Simulation summary

Compound  Space group  System  Theory  Remark  Result
β-Si3N4(10-10) with 4.5 NH2 and 4.5 NH per nm²  -  band of the Hf-Cl stretch of Cl bonded to Hf (the lower in wavenumber of 2 such; one mode per cell) at the reacting site after the step N-H* + HfCl4 → N-HfCl3* + HCl, 1.3 nm² cell  GGA-PBEsol  such values missed their lab check in r2SCAN+rVV10; the product may have lower forms; less sure, as it couples to atoms that were held  harmonic normal-mode frequency 302 cm^-1
Nb on Cu's site in amorphous Cu50Ta50  -  mean over sites  r²SCAN  not checked against measurements; a learned potential made the glass; only 1 site gave a value; sites were chosen for an easy hop of the host's atom  Eb(solute–V_Cu), neighbouring pair, positive for attraction -0.18 eV; migration energy for exchange with a neighbouring Cu vacancy 0.63 eV
zb Al0.67Sc0.33N with 2.08% anion substitution by P  -  unstressed, disorder represented by a single Al32Sc16PN47 quasirandom cell  r2SCAN+rVV10  not checked against measurements  a-axis lattice constant 4.552 Å
CF2 on clean α-Al2O3(1-102)  -  coverage 0.82 per nm², reacted: split into CF (on Al and O) and F (on Al), 1 C-F bond opened  rev-vdW-DF2//r2SCAN+rVV10  not checked against measurements; other products may be lower  adsorption energy of the reacted state relative to the gas-phase molecule (negative if exothermic) -3.58 eV
Cu  Fm-3m  interstitial Br, another low site, Br next to 7 Cu, 1.57 Å from the nearest ideal Cu site  r²SCAN  -  QTAIM atomic charge q(Br) -0.46 e; Bader atomic volume of bromine 15.8 Å^3
one H atom on a free-standing h-BN sheet, one layer thick, with a 21.8° tilt boundary of pentagonal and heptagonal rings containing B–B bonds  -  penetration transition state, optimized defect has two distinct faces, one denoted upper  HSE06-D3(BJ) on r2SCAN+rVV10 geometries  -  total magnetic moment 1 μB
the reaction Ni(iPr-amd)2* → Ni(iPr-amd)* + iPr-amd* on Al/Ni-terminated NiAl(110) precovered with 2.4 CH3 per nm²  -  1.64 nm² cell, iPr-amd: N,N'-diisopropylacetamidinate  harmonic transition-state theory on optB88-vdW//rev-vdW-DF2  the same calculation in rev-vdW-DF2 missed its lab check on clean surfaces' barriers; any barrier to entering the layer is left out; only an estimate, as no saddle converged; may be too fast, as any rise to the separated fragments isn't counted  log10 of the reactive uptake coefficient at 300 °C, excluding site blocking by the layer 0.0
gas-phase dissociation NbCl4(OSiMe3) → NbCl4 + OSiMe3  -  -  ωB97M-V//ωB97X-D3(BJ)  not checked against measurements  bond cleavage energy at 0 K 3.96 eV
gas-phase dissociation Hf(vinyl)4 → Hf(vinyl)3 + C2H3  -  -  CCSD(T)//ωB97X-D3(BJ)  not checked against measurements  bond cleavage energy at 0 K 3.71 eV
transfer of one hydrogen atom from SiH3N(CH3)2* to the surface, leaving SiH2N(CH3)2*, on NiSi(111) (Ni/Si-terminated, 8.6 preadsorbed CO/nm²)  -  surface cell area 1.16 nm²  harmonic transition-state theory on rev-vdW-DF2  this method missed its lab check on clean surfaces' barriers; the barrier may be too high, as the path starts above the reactants' lowest state; the surface itself rearranges; the layer rearranges into a higher form than its reference, and a lower one may exist; may be too fast, as any rise to the separated fragments isn't counted  log10 of the reactive uptake coefficient at 300 °C, excluding site blocking by the layer -8.7
Al-doped antipolar Pbca ZrO2 (Al on 12.5% of cation sites, compensating vacancies on 3.12% of O sites) with the dopants filling adjacent cation planes normal to the polar-phase c axis one after another  -  Zr28Al4O62 cell at its equilibrium lattice parameters  HSE06 on r2SCAN+rVV10 geometries  not checked against measurements  computed bandgap (counting any defect levels) 5.23 eV
amorphous mixed oxide of indium, gallium and zinc in the atomic proportions 4:1:1  -  O atom (bonded to 3 In; 2.63 Å from the defect) at an O vacancy holding one H (charge -1; as H on metal; the missing O was bonded to 1 In and 2 Ga; nearest metals Ga at 1.6 Å, In at 1.7 Å, Ga at 2.1 Å, In at 3.5 Å and In at 3.6 Å)  r²SCAN  not checked against measurements; a learned potential made the glass; it may ionize in a larger cell; metals trap two of the electrons, and in HSE06 such forms are almost never as stable as charge +1; without the cell's charged background, about 0.2 eV higher per unit of positive charge; with the core hole its sign may differ  initial-state chemical shift of the O 1s binding energy from its mean in the defect-free film 0.17 eV; O 1s BE shift (initial state only, same atom, defective minus pristine) 0.02 eV
interstitial H near the interface of SiO2 on relaxed Si0.25Ge0.75(001)  -  5.7 Å into the amorphous SiO2 from interface 2, bonded to 1 O at charge +1, bonded to 1 Si at charge -1, Fermi level at the VBM of Si0.25Ge0.75, against H2 molecules  HSE  one site in one model; its depth differs with its charge; not checked against measurements  defect formation energy E_f for q = -1 1.92 eV
outward N diffusion at RuAl(100) (Al-terminated)  -  subsurface (up to 2.15 Å deep) → surface, most stable site of each, for the weakest-bound N at 5.6 atoms/nm² (4/cell), others still adsorbed  RPBE on rescaled rev-vdW-DF2 geometries  not checked against measurements; metastable, as a structure with another adatom moved lies lower; the saddle leads to a state with another adatom moved; not the effective barrier, as the route passes a lower minimum that would trap the atom  ETS − EIS without zero-point energy 0.11 eV
additional yttrium atom in the amorphous TaB2 matrix  -  largest-void insertion with ionic relaxation, mean of the per-site values  r²SCAN  a learned potential made the glass  Bader partial charge of yttrium at the transition state of the lowest-activation-energy hop 1.49 e; V_Bader(Y) at the lowest-barrier saddle point 13.2 Å^3; magnetic moment on Y at the transition state for the lowest-energy-barrier hop 0 μB; d_min(Y–X), X = any atom, at the lowest-energy-barrier saddle point 2.33 Å
zinc-blende GaP  F-43m  Zn on Ga's site next to interstitial H, charge -1, spin 1/2, about Cs symmetry, nucleus: Ga with 4 P at 2.36 Å, 3.89 Å from the atom with the most spin  HSE  this charge is never the stable one; the isotropic part lacks core polarization  ⁶⁹Ga principal hyperfine coupling constant (smallest in magnitude) 87.9 MHz; middle principal value of A(⁶⁹Ga) by magnitude 89.6 MHz; gallium-69 hyperfine parameter along the principal axis of strongest coupling 102 MHz
rutile TiO2  P42/mnm  Zn on Ti's site, net spin 0 μB at charge 0 and 1 μB at charge -1, in a metastable form at charge -1  HISS  one charge is never the lowest (negative U); depends on the cell's size; this method missed its lab check  (0/1-) acceptor level above the valence band 3.34 eV; (0/1-) acceptor level below the conduction band 0.81 eV
gaseous SbMe2(NHtBu)  -  name: (tert-butylamido)dimethylantimony  ωB97X-D3(BJ)  -  distance from the Sb centre to the nearest ligand C atom 2.133 Å; largest Sb–C separation between centre and ligand 2.146 Å; Sb–N separation 2.030 Å; C-Sb-C bond angle 94 °; smallest C–Sb–N bond angle 93 °; maximum bond angle θ(C-Sb-N) 99 °
hydroxylated bixbyite In2O3(111), with 3.4 bridging OH per nm²  -  reaction O-H* + InMe2(dmp) → O-InMe(dmp)* + CH4 (first ligand exchange; dmp = 3-dimethylaminopropyl), 1.78 nm² cell  transition-state theory on r2SCAN+rVV10  this method missed its lab check on barriers; a higher saddle may lie on the way  base-10 logarithm of the rate constant (s⁻¹) at 100 °C, with the adsorbed state as the initial state 4.0; base-10 logarithm of the rate constant (s⁻¹) at 200 °C, with the adsorbed state as the initial state 5.8; base-10 logarithm of the rate constant (s⁻¹) at 300 °C, with the adsorbed state as the initial state 7.0; base-10 logarithm of the rate constant (s⁻¹) at 400 °C, with the adsorbed state as the initial state 7.8
diamond (Fd-3m) with 3.12% of the C atoms replaced by Te (5.5×10²¹ cm⁻³)  -  ordered neutral dopants, r2SCAN lattice parameters of the pristine host, site symmetry 3m, spin-orbit coupling neglected  HSE06 on r2SCAN geometries  not checked against measurements; another form is close in energy, and other methods may prefer it  computed mean energy of the in-gap impurity band above the valence band maximum 4.04 eV; computed minimum energy E_min of the impurity-derived gap states (vs. VBM) 3.25 eV; computed upper edge of the in-gap impurity band relative to the VBM 4.24 eV; fractional occupancy f of the in-gap impurity band 100 %; Te character of the in-gap impurity band 37 %; contribution of the atoms neighboring Te to the in-gap impurity band 33 %
gas-phase dissociative ionization e⁻ + Ti(NHtBu)(OMe)3 → Ti(OMe)3 + NHtBu⁺ (rearranged) + 2 e⁻  -  -  PBE0-D3(BJ)//ωB97X-D3(BJ)  not checked against measurements  thermodynamic threshold energy at 0 K 8.11 eV
gaseous ZrPh(OMe)3  -  name: trimethoxo(phenyl)zirconium  G0W0@ωB97X-D3(BJ)//ωB97X-D3(BJ)  not checked against measurements  ionization energy of occupied level 19, counted from the highest, degenerate levels grouped 22.8 eV; ionization energy of occupied level 20, counted from the highest, degenerate levels grouped 25.7 eV; ionization energy of occupied level 21, counted from the highest, degenerate levels grouped 29.9 eV; ionization energy of occupied level 22, counted from the highest, degenerate levels grouped 36.9 eV
uncharged aqueous species [Mg(NO3)(OH)(H2O)4]  -  octahedral, singlet, ligand bound by 1 O; ligand, in any protonation state: nitrate  B3LYP-D4/C-PCM with 12 explicit outer waters  -  average Mg–O(ligand) bond length 2.161 Å; average Mg–OH bond length 2.015 Å; average Mg–OH₂ bond length 2.115 Å; number of H-bonds donated to outer-shell waters 7; number of hydrogen bonds accepted from outer-sphere water molecules 5
CHCHCHCHCCH2C(ads) → CHCCHCHCCH2C(ads) + H(ads) on the Ir(100) surface  -  -  optB88-vdW//rev-vdW-DF2  the same calculation in rev-vdW-DF2 missed its lab check  barrier height from the adsorbed reactant to the transition state 0.12 eV
gas-phase dissociative ionization e⁻ + TaMeCl4 → TaCl4⁺ + CH3 + 2 e⁻  -  -  CCSD(T)//ωB97X-D3(BJ)  not checked against measurements  thermodynamic threshold energy at 0 K 9.47 eV
(100) surface of β-ZrF4 with one ZrF4 unit added  -  reaction Zr(NMe2)2* + F* + Ga(NMe2)3(g) → Zr(NMe2)3* + GaF(NMe2)2(g) at the added Zr atom (originally bonded to 6 F), 1.54 nm² surface cell  r2SCAN+rVV10  not checked against measurements; a state may be metastable  energy of reaction for ligand uptake -0.26 eV
amorphous indium zinc oxide with an atomic In:Zn ratio of 1:1  -  O atom (bonded to 2 In and 2 Zn; 3.16 Å from the defect) at an O vacancy (charge +2; the missing O was bonded to 4 In; nearest metals In at 1.7 Å, In at 2.5 Å, In at 2.7 Å, In at 2.7 Å and Zn at 3.5 Å)  r²SCAN  such values missed their lab check; a learned potential made the glass; the structure isn't a minimum in HSE06  NQCC C_Q for ¹⁷O 2.86 MHz; quadrupolar asymmetry parameter ηQ 0.76
HfO2  Pca21  F on O's site next to Y on Hf's site, charge +1, spin 1/2, on the O site with 3 Hf at a mean 2.10 Å, about C1 symmetry, nucleus: F with 2 Hf at 2.18 to 2.23 Å, 1 Y at 2.20 Å and 1 O at 2.40 Å, part of the defect, 3.16 Å from the atom with the most spin  r2SCAN on HSE06 geometries  the electron may be partly the host's own; in a test radical the isotropic part was over 25% off the all-electron value  isotropic ¹⁹F hyperfine coupling constant -0.37 MHz; anisotropic hf coupling A_aniso of ¹⁹F (A∥ = A_iso + 2A_aniso) 1.32 MHz
4H-SiC(11-20), clean before adsorbing 3.7 S nm⁻²  -  reaction H2S(g) → S(surface) + H2(g), 1.07 nm² surface cell  RPBE//r2SCAN+rVV10  r2SCAN+rVV10 missed its lab check on metals  integral reaction energy at this coverage, averaged from zero coverage -1.19 eV
zinc-blende InP  F-43m  Bi on In's site, in its lowest form at each charge  HSE  -  one third of the trace of the isotropic elastic dipole tensor, Tr(P)/3, in the +1 charge state with the Fermi energy at the valence-band edge (positive if the defect expands the lattice) 5.6 eV
clean (0001) surface of Co  -  reaction SiH2* → SiH* + H* (further dissociation; following SiH4 → SiH3* + H* and then SiH3* → SiH2* + H*; the grafted Si is bonded to three Co of the surface), 0.84 nm² surface cell  r2SCAN+rVV10  -  Bader charge of the reacting Si atom at the transition state 1.17 e; Bader charge of the reacting H atom at the transition state -0.27 e
gas-phase ion-pair formation e⁻ + Ni(OH)(hfac) → Ni(OH)⁺ + hfac⁻ + e⁻  -  hfac: hexafluoroacetylacetonato  ωB97M-V//ωB97X-D3(BJ)  not checked against measurements  thermodynamic threshold energy at 0 K 8.68 eV